Simulation summary

| Compound | Symmetry | Case | Theory | Remark | Result |
|---|---|---|---|---|---|
| freestanding (101)-oriented HfO$_2$ thin film 8 cation layers thick, cut from the ferroelectric orthorhombic Pca2_1 phase | - | c as the polar axis, uptake of 5 H$_2$O per surface in a 36 Å² cell | r2SCAN+rVV10 | not checked against measurements; it may have no barrier to the lower form; only metastable | average Bader charge on the cations of cation plane 7, counting from the surface with positive polarization charge 2.67 e; average Bader charge on the cations of cation plane 8, counting from the surface with positive polarization charge 2.69 e |
| In-doped wurtzite Al$_{0.75}$Sc$_{0.25}$N with In on 8.33% of cation sites | - | stress-free, single Al$_{32}$Sc$_{12}$In$_4$N$_{48}$ special quasirandom structure, collective polarization reversal through the hexagonal-BN-like intermediate | r2SCAN+rVV10 | not checked against measurements | ferroelectric switching barrier 149.9 meV per formula unit; energy of the switched state referenced to the as-built state, dopants staying on the same sites 9.8 meV per formula unit; spontaneous polarization P$_s$ (half the switched charge along c) 116.9 μC/cm² |
| TaN | P$\bar{6}$m2 | freestanding [2$\bar{1}$$\bar{1}$0]-oriented nanowire, 0.61 nm in diameter,, wire stoichiometry Ta$_4$N$_4$, 8 atoms in the 1D unit cell | PBEsol on rescaled r2SCAN geometries | this method missed its lab check on elements' work functions | Φ 4.32 eV |
| vapor-phase conversion of Pt(CH$_3$)$_2$ into PtH(CH$_3$)$_2$I via HI oxidative addition | - | - | PW6B95-D3(BJ)//ωB97X-D3(BJ) | the same calculation in ωB97M-V missed its lab check on transition metals' reaction enthalpies | ΔH of reaction at 298 K -118.9 kJ/mol |
| single O atom inserted into amorphous Ti$_{35}$Si$_{22}$N$_{43}$ | - | most favorable site in a single supercell, 1.94, 1.98, 2.05 and 2.39 Å from nearby Ti atoms, zero-point energy not included | RPBE on rescaled r2SCAN geometries | not checked against measurements; a learned potential made the glass | incorporation energy per atom at the most stable site (triplet O$_2$ gas reference) -3.24 eV |
| intra-sublayer Se divacancy in free-standing 1T-phase monolayer SnSe$_2$ | - | - | HSE06 | a carrier spreads over the cell; such sites, shapes and spins missed their lab check | net spin magnetic moment (q = +1) 1 Bohr magnetons |
| free pair of neutral nickel and bismuth atoms | - | most stable electronic state found, E = 0 for the dissociated atoms | scalar-relativistic MP2 | not checked against measurements; lacks spin-orbit coupling, which matters here; less sure, as one determinant describes the pair poorly | potential energy of interaction with the atoms 2 Å apart -0.232 eV |
| bare (010)-oriented β-Ga$_2$O$_3$ surface | - | surface Ga atom (bonded to 3 O; 0.4 Å below the surface's top heavy atom; one of 4 alike) | r2SCAN+rVV10 | the surface is metastable, as it has a lower form | minimum Ga–O bond length 1.73 Å; longest Ga-O bond distance 1.83 Å |
| PH$_3$ on the bare (111) surface of bixbyite Y$_2$O$_3$ | - | associative (non-dissociative) adsorption at 0.52 nm⁻² | RPBE-D3//r2SCAN+rVV10 | not checked against measurements | E$_{ad}$ (negative values indicate attraction to the surface) -0.57 eV |
| loss of one O atom from adsorbed MoOBr$_2$ to the Mo(110) surface, leaving MoBr$_2$* and O* | - | - | RPBE//rev-vdW-DF2 | the saddle has no imaginary mode on a rigid slab; the barrier may be too low, as DFT didn't follow the whole path; the top lies below the separated reactants or products | activation barrier relative to the adsorbed reactant -0.01 eV |
| adsorbed CH$_3$NC(CH$_3$)NCH$_2$ on Al/Rh-terminated RhAl(110) | - | - | detailed balance with unit sticking on optB88-vdW//rev-vdW-DF2 | the same calculation in rev-vdW-DF2 missed its lab check on binding energies | desorption rate constant at 200 °C, log10(k/s⁻¹) -7.7; desorption rate constant at 300 °C, log10(k/s⁻¹) -3.0; desorption rate constant at 400 °C, log10(k/s⁻¹) 0.2 |
| amorphous Si$_3$N$_4$ slab terminated by F (4.3 per nm²) and NH (4.3 per nm²) | - | reaction HfCl4 → HfCl3* + Cl* (opening one of the surface's Si-N bonds), 10 Pa gas pressure, 1.16 nm² cell | transition-state theory on ωB97M-V//r2SCAN+rVV10 | r2SCAN+rVV10 missed its lab check on sticking probabilities; its edge-sharing tetrahedra may be unusually reactive; one patch of a glass that a learned potential made; the product can fall back, so it assumes a further step that takes 1 s; the saddle covers only part of the step; the slab has a lower form; with estimated vibrations | log10(net TOF / s⁻¹) at 150 °C, without competing reactions -8.0; log10(net TOF / s⁻¹) at 250 °C, without competing reactions -9.2; log10(net TOF / s⁻¹) at 350 °C, without competing reactions -9.9; log10(net TOF / s⁻¹) at 450 °C, without competing reactions -10.5 |